First-principles data

r²SCAN gives Pd migration by the vacancy mechanism in RuTi [Pm-3m] (on Ru's site, paired with a vacancy of Ru) (remark: not checked against measurements; an upper bound; activation energies built on it missed their lab check) a migration energy for three-dimensional diffusion of 4.17 eV and an energy of the highest solute–vacancy exchange transition state above the lowest-energy solute–vacancy pair of 3.72 eV.
r²SCAN predicts that diffusion of the interstitial N along the coincidence interface of Al3Sc(111) with N-terminated wurtzite AlN(000-1) (matched at 4:13 surface cells, rotated by 13.9°, AlN strained by 3.2% and 3.2%) (remark: this method missed its lab check; an idealized interface) has a diffusion barrier along [10-1] of 1.35 eV, a diffusion barrier along [-12-1] of 1.35 eV, a lowest-direction migration energy relative to bulk of 0.29 eV and a migration barrier in the easiest direction minus the bulk's, plus the segregation energy of -1.27 eV.
RPBE on r2SCAN geometries gives rhodium diffusion via vacancies in N1 Ti1 [Fm-3m, cubic] (on Ti's site, paired with a vacancy of Ti) (remark: not checked against measurements; activation energies built on it missed their lab check) a migration energy for three-dimensional diffusion of 2.57 eV and an energy of the highest solute–vacancy exchange transition state above the lowest-energy solute–vacancy pair of 1.08 eV.
PBEsol on r2SCAN geometries predicts that gold diffusion via vacancies in Zr [P6_3/mmc, hexagonal] (on Zr's site, paired with a vacancy of Zr) (remark: not checked against measurements) has a barrier to migration parallel to the (001) plane of 0.93 eV, an upper limit on the migration energy for diffusion in all three dimensions of 1.03 eV, an energy of the highest solute–vacancy exchange transition state above the lowest-energy solute–vacancy pair of 0.93 eV and a solute–vacancy binding energy (positive = attractive) of 0.11 eV.
optB86b-vdW on r2SCAN geometries gives calcium diffusion via vacancies in Ir [Fm-3m, cubic] (on Ir's site, paired with a vacancy of Ir) (remark: not checked against measurements) a migration energy for three-dimensional diffusion of 2.42 eV, an energy of the highest solute–vacancy exchange transition state above the lowest-energy solute–vacancy pair of 0.67 eV and a solute–vacancy binding energy (positive = attractive) of 0.30 eV.
GGA-PBEsol gives diffusion of the pair of substitutional Mo and a vacancy on Al sites along the Σ5 (310)[001] symmetric tilt grain boundary in CsCl-type IrAl (remark: not checked against measurements) a diffusion barrier along [1-30] of 5.12 eV.
HSE06 on r2SCAN geometries predicts that Ag migration by the interstitial mechanism in VN [P-6m2] (remark: not checked against measurements; a lower path may be missing; a hybrid on so coarse a k-mesh is unreliable in a metal) has a migration energy for three-dimensional diffusion of 1.15 eV.
RPBE on r2SCAN geometries predicts that bismuth hopping between interstitial positions in N6 Ta5 [P6_3/mcm, hexagonal] (remark: not checked against measurements; a lower path may be missing; may be a little too low, as the path may rely on the cell's periodic images) has a barrier to migration parallel to the (001) plane of 3.08 eV, an upper limit on the migration energy for diffusion in all three dimensions of 6.52 eV, a solution energy at the highest saddle point, relative to bulk Bi of 10.91 eV and a diffusion barrier between interstitial sites, excluding paths that rest on a host atom's site of 12.07 eV.